Calculated properties

formula; symmetry; case; method; remark; result
ScIn2AlN4; P2/m; Zn substituting for Al, 1 in 4; r2SCAN; -; "lattice constant a 5.500 Å; lattice constant b 3.190 Å; lattice constant c 5.506 Å; mean distance from the doped site to its 6 nearest neighbours 2.266 Å; change in volume per atom 1.092 %"
tetragonal Ir4Ti4Zr5 (110); I4/m, No. 87; 22.4 Å thick layer; HSE06; doubtful: it includes the strain energy of another functional's geometry; surface energy 2.3 J/m2
Sn2HfF8; C2/m; sheet, 1 layer; HSE06; -; electron affinity 1.4 eV
orthorhombic W2B3 (100); Imm2, No. 44; 6.1 Å thick layer; r²SCAN+SOC; doubtful: it includes the strain energy of another functional's geometry; surface energy 3.4 J/m2